Within rev-vdW-DF2//r2SCAN+rVV10, the reaction SiH2Cl* → SiH2* + Cl* (decomposition of an adsorbed fragment; the group's Cl moves to a surface Si atom that is three or more bonds from its site, and its Si atom bonds to a surface Si atom that is two bonds from its site) at the two atoms of one dimer (Si-SiH2Cl and Si-Cl) on otherwise adsorbate-free Si(001)-2×1 at +3.0% in-plane strain (2.51 nm² cell) (remark: r2SCAN+rVV10 missed its lab check on barriers; a bare dimer is flat rather than buckled in some state; on this stretched face a flat dimer may be lower; the path was followed in a higher electronic state) is found to have an E_a from an intermediate of 0.73 eV and an overall energy barrier (largest rise from any state to a later one) of 0.73 eV. The etch step (*O)2Si(OH)2 + H3PO4(g) → (*O)Si(OH)2(OPO(OH)2) + *OH (H3PO4 breaking the Si-O back bond; once the site has reacted with 1 H2O) on α-cristobalite SiO2(101) with 4.9 Q3 silanols per nm² (1.63 nm² cell) was studied in ωB97M-V//r2SCAN+rVV10 with a CCSD(T) cluster correction (remark: r2SCAN+rVV10 missed its lab check on barriers; a higher saddle may lie on the way; the saddle may be that of another motion), where its energy barrier from the adsorbed state equals 1.34 eV, its apparent activation barrier relative to the separated reactants equals -0.10 eV and its E_b,rev equals 0.62 eV. Within RPBE//r2SCAN+rVV10, the reaction O-H* + SiMe3(NC4H8) → O-SiMe3* + pyrrolidine (first ligand exchange) on hydroxylated α-Al2O3(0001) surface (15.3 bridging OH nm⁻²) (1.37 nm² cell) (remark: r2SCAN+rVV10 missed its lab check on barriers) is found to have an energy barrier measured from the adsorbed state of 2.65 eV, a relative energy of the transition state (zero = separated reactants) of 3.11 eV, a reverse barrier from the adsorbed products of 2.40 eV and a ΔE‡_overall, largest rise from any state to a subsequent one, desorption step included of 3.11 eV.